Calculated properties

H2O impurity (one molecule, intact or as two OH) in underdense amorphous InGaZnO₄ (5.53 g/cm³) by DD-PBE0 (remark: a learned potential made the glass; not checked against measurements, and a related check on crystals missed) -> standard deviation over sites beside voids of the energy as two hydroxyls less that as the whole molecule 0.28 eV
a-SiO₂, reaction Si-O + H2 → Si-H + H-O of one molecule with one Si-O bond, at one 1.62 Å bond picked for a low transition state, with the attacked Si bonded to 4 O, and the leaving O to 2 Si at an angle of 132° to the bond, with the molecule beside it, before it reacts by r²SCAN+rVV10 (remark: a learned potential made the glass) -> Bader charge on the attacked Si atom 3.27 e, Bader charge of the leaving oxygen -1.63 e, net atomic charge of the molecule's attacking H from Bader analysis 0.01 e, partial charge (Bader) on the transferred H -0.01 e